Calculated properties

Task: estimate the DFT-r2SCAN result for Ga5AuSr2 (space group #63).
Answer: optical absorption per unit volume of a small spherical particle in water between 400 and 700 nm 14 μm²/μm³ and optical absorption per unit volume of a small spherical particle in water between 700 and 1350 nm 4.7 μm²/μm³

Task: estimate the DFT-r2SCAN result for TlAgPd2 (space group #123).
Answer: optical absorption per unit volume of a small spherical particle in water between 400 and 700 nm 20 μm²/μm³ and optical absorption per unit volume of a small spherical particle in water between 700 and 1350 nm 4.2 μm²/μm³

Q: What does DFT-r2SCAN give for ZnIrMgSi (space group #186)?
A: The optical absorption per unit volume of a small spherical particle in water between 400 and 700 nm is 13 μm²/μm³ and the optical absorption per unit volume of a small spherical particle in water between 700 and 1350 nm is 5.5 μm²/μm³.

Task: estimate the r²SCAN+rVV10 result for TbTe (space group Fm-3m).
Answer: optical absorption per unit volume of a small spherical particle in water between 400 and 700 nm 31 μm²/μm³ and optical absorption per unit volume of a small spherical particle in water between 700 and 1350 nm 14 μm²/μm³

Task: estimate the DFT-r2SCAN result for Zn2Pt3Sc (space group #164).
Answer: optical absorption per unit volume of a small spherical particle in water between 400 and 700 nm 25 μm²/μm³ and optical absorption per unit volume of a small spherical particle in water between 700 and 1350 nm 4.4 μm²/μm³

Q: What does DFT-r2SCAN give for AlMnFe2 (space group #216)?
A: The optical absorption per unit volume of a small spherical particle in water between 400 and 700 nm is 17 μm²/μm³ and the optical absorption per unit volume of a small spherical particle in water between 700 and 1350 nm is 7.0 μm²/μm³.

Q: What does DFT-r2SCAN give for Zn2Pt3Y (space group #194)?
A: The optical absorption per unit volume of a small spherical particle in water between 400 and 700 nm is 22 μm²/μm³ and the optical absorption per unit volume of a small spherical particle in water between 700 and 1350 nm is 4.8 μm²/μm³.

Q: What does DFT-r2SCAN give for SrPtZn2 (space group R-3m)?
A: The optical absorption per unit volume of a small spherical particle in water between 400 and 700 nm is 29 μm²/μm³ and the optical absorption per unit volume of a small spherical particle in water between 700 and 1350 nm is 4.5 μm²/μm³.

Task: estimate the DFT-r2SCAN result for SrCu4Ag (space group F-43m).
Answer: optical absorption per unit volume of a small spherical particle in water between 400 and 700 nm 24 μm²/μm³ and optical absorption per unit volume of a small spherical particle in water between 700 and 1350 nm 4.6 μm²/μm³

Task: estimate the DFT-r2SCAN result for Zn3NiY2 (space group #25).
Answer: optical absorption per unit volume of a small spherical particle in water between 400 and 700 nm 31 μm²/μm³ and optical absorption per unit volume of a small spherical particle in water between 700 and 1350 nm 4.1 μm²/μm³

Q: What does DFT-r2SCAN give for Ga2Zn2MgSr (space group #164)?
A: The optical absorption per unit volume of a small spherical particle in water between 400 and 700 nm is 12 μm²/μm³ and the optical absorption per unit volume of a small spherical particle in water between 700 and 1350 nm is 6.1 μm²/μm³.

Task: estimate the DFT-r2SCAN result for Sn2Mg2Sc (space group #63).
Answer: optical absorption per unit volume of a small spherical particle in water between 400 and 700 nm 11 μm²/μm³ and optical absorption per unit volume of a small spherical particle in water between 700 and 1350 nm 4.1 μm²/μm³